{"formula": "Si0.5Ge0.5(100)-(2×1), with one H on each dimer atom, then modified (added O: 13.1 per nm²)", "case": "recoil ejection of SiO2(OH)2 from the surface, kick along the outward normal to the group SiO2(OH)2 as a whole with ligands that it shared with its neighbours, which has 1 O-Ge and 1 O-Si bonds to the surface and whose Si lies 1.80 Å below the highest atom, 1.22 nm² cell at 0 K", "xc": "r²SCAN", "remark": "not checked against measurements", "unrelaxed removal energy of neutral SiO2(OH)2 (all atoms fixed) [eV]": 10.28}
{"formula": "amorphous In-Ga-Zn-O (In:Ga:Zn = 1:4:1)", "case": "O atom (of a hydroxyl; neighbours Ga at 1.91 Å (which has 4 O), Ga at 1.98 Å (4 O); H at 0.988 Å; 0.99 Å from the defect) at interstitial H (charge -1; as a hydroxyl; nearest metals Ga at 2.5 Å, Ga at 2.5 Å, Ga at 2.7 Å, Ga at 2.9 Å and Zn at 2.9 Å)", "xc": "LAK on r2SCAN geometries", "remark": "such values missed their lab check; a learned potential made the glass; metals trap two of the electrons, and in HSE06 such forms are almost never as stable as charge +1; includes a lasting rearrangement of the glass", "nuclear quadrupole coupling constant C_Q of ¹⁷O [MHz]": 7.03, "EFG asymmetry parameter η": 0.62}
{"formula": "silicon nitride wet-etch step in which aqueous HF with H3PO4 breaks the Si-N bond of the model cluster Si(NH2)3-N(SiH3)2", "case": "3 additional explicit water molecules, 1 M preassociated etchant, associative pathway", "xc": "ωB97M-V/SMD//B3LYP-D4", "remark": "this method missed its lab check", "relative Gibbs energy of TS3 at 25 °C (Si-O bond formation and H transfer, separated reactants = 0) [kJ/mol]": -55.8, "G_rel of the 3rd intermediate (adduct, T = 25 °C, zero at isolated reactants) [kJ/mol]": -155.3}
{"formula": "α-cristobalite SiO2 (101) with silanol number αOH = 4.9 nm⁻² (single silanols)", "case": "O atom (in H2IO3Si; bonded to O and Si) of the adsorbed product of the step O-SiH2I* + O3 → O-SiHI(OOOH)* (earlier: SiH2I2 binds at O-H and loses I as HI), surface coverage 0.61 nm⁻²", "xc": "r2SCAN+rVV10", "remark": "the product may have lower forms", "O-O bond distance [Å]": 1.46, "r(O-Si) [Å]": 1.66, "Δz above the uppermost heavy atom of the adsorbate-free surface [Å]": 2.3}